First-principles data

[HSE06] tantalum atom replacing sulfur in a free-standing 2H-WS2 monolayer (remark: not checked against measurements): E^f[X⁰] with bcc Ta and α-S as reference states = 5.32 eV
[r2SCAN+rVV10] Mo on W's site in free-standing monolayer WSe2 (2H) under 2% biaxial tension (remark: not checked against measurements): zero-charge formation energy from bcc Mo and bcc W metals = -0.45 eV
[rev-vdW-DF2] S-substitutional In in freestanding ML 1T-SnS2 (remark: the same atoms are lower as another defect; a lower bound, as the guest's own compounds aren't counted; not checked against measurements): neutral-state formation energy at Sn-rich chemical potentials, with solid indium as the In source = 1.00 eV, neutral-state formation energy at S-rich chemical potentials, with solid indium as the In source = 1.55 eV